DFT results

At the r2SCAN+rVV10 with HSE06 band edges level, the layered boron nitride-structured BN(0001)/Ti(0001) interface shows an n-type Schottky barrier of 2.50 eV. At the r2SCAN with HSE06 band edges level, Ti3Rh5 on Si(111) (remark: this method failed its lab check) shows an n-type Schottky barrier of 0.63 eV and a p-type Schottky barrier of 0.49 eV.